Crystal; Space group; Case; Theory; Surface energy γ [J/m2]; experimental value
rhombohedral Sc₂GeS; R3̄m; (101̄4) slab; r²SCAN+rVV10; 0.92; -
orthorhombic LaAuO₃; Pbcm; (100) slab; r²SCAN; 0.82; -
trigonal Lu₈Y₇SbO₂₄; P3̄m1; (112̄0) slab; r²SCAN; 1.24; -
Zr3P; P42/n; (510) surface; GGA-PBEsol; 2.02; -
tetragonal Ta₂Ir; P4₂/mnm; (221) slab; r²SCAN; 3.01; -
tetragonal Hf₃Sn; I4/mmm; (114) slab; r²SCAN+rVV10; 2.06; -
Sr3MgGe2O8; C2/c; (010) surface; r²SCAN; 1.09; -
MgAl2O4 spinel; Fd-3m; (100) surface; r²SCAN+U+rVV10; 1.59; MgAl2O4 (spinel, Fd-3m): mean surface energy 1.8 J/m² (surface enthalpy, derived indirectly, oxide melt solution calorimetry)